Computed values

r²SCAN+rVV10 shifted to the HSE06 gap gives KMgInCl6 (space group P-31c, #163) an onset of direct absorption at 1 per μm of 5.46 eV, a theoretical onset above band gap of 0.06 eV, an onset of direct absorption at 10 per μm of 5.68 eV, a direct absorption at 589 nm of 0.00 per μm and an efficiency of an ideal solar cell 0.5 μm thick by direct absorption of 0.0 %. r²SCAN+rVV10 gives InTi3Se6 (space group P-3m1, #164) (remark: elastically unstable) an elastic constant (C11) of 107 GPa, an elastic constant (C12) of 32.5 GPa, an elastic constant (C13) of 17.3 GPa, an elastic constant (C33) of 49.0 GPa, an elastic constant (C44) of -0.4 GPa and an elastic constant (C14) of -5.2 GPa. r²SCAN+rVV10 predicts that BaPdBr5 (space group C2/c, #15) has an interband ε2 (3 eV) of 3.2 and an interband ε2 (5 eV) of 0.54. r2SCAN predicts that Sr3Mg2Au3In (space group Amm2, #38) has a formation energy of -0.7 eV/atom. r2SCAN predicts that Mg2AgAu5 (space group I4/mmm, #139) has an electrons per atom (filled shells, Ag 4d) of 9.9, a band centre from the Fermi level (filled shells, Ag 4d) of -5.11 eV, an electrons per atom (filled shells, Au 5d) of 9.8 and a band centre from the Fermi level (filled shells, Au 5d) of -4.81 eV. r2SCAN gives BaCoAl4Si2 (space group P4/mmm, #123) a mean interband ε2 from 800 to 2500 nm of 30. r²SCAN shifted to the HSE06 gap predicts that LiSr3AuO6 (space group R-3c, #167) has an onset of direct absorption at 1 per μm of 4.00 eV, a theoretical onset above band gap of 0.22 eV, an onset of direct absorption at 10 per μm of 4.21 eV, a direct absorption at 589 nm of 0.00 per μm and an efficiency of an ideal solar cell 0.5 μm thick by direct absorption of 0.0 %. r2SCAN predicts that MnFe4SiB2 (space group I4/mcm, #140) has a shear modulus of 127 GPa, a Young's modulus of 317 GPa, a Poisson ratio of 0.24, a density of 6.90 g/cm³, a hydrostatic bulk modulus of 207 GPa and a universal anisotropy index of 0.19. r²SCAN+rVV10 shifted to the HSE06 gap gives Rb3SmEr2S6 (space group C2/m) (remark: 4f levels left out) an onset of direct absorption at 1 per μm of 3.84 eV, a theoretical onset above band gap of 0.65 eV, an onset of direct absorption at 10 per μm of 3.92 eV, a direct absorption at 589 nm of 0.00 per μm and an efficiency of an ideal solar cell 0.5 μm thick by direct absorption of 0.2 %. r2SCAN predicts that Nb6Mo5Fe (space group Immm, #71) has a mean Bader charge (Nb) of 0.60 e, a mean Bader charge (Mo) of -0.60 e and a mean Bader charge (Fe) of -0.63 e. r2SCAN gives Y3Ag4Si4 (space group Immm) a mean Bader basin volume (Y) of 15.7 Å³, a mean Bader basin volume (Ag) of 19.7 Å³ and a mean Bader basin volume (Si) of 21.4 Å³. r2SCAN predicts that the 151Eu Mössbauer spectrum of Sm2EuBeO5 (space group P2_1/c, #14) has an isomer shift against EuF3 (Eu) of -11.9 mm/s, a quadrupole coupling (Eu) of 11.32 mm/s, a field gradient Vzz (Eu) of 9.00 ×10²¹ V/m² and a field gradient's asymmetry (Eu) of 0.20.